DFT results

1. chalcopyrite CaGeN₂: HSEsol magnetic moment per atom 0.00 μB/atom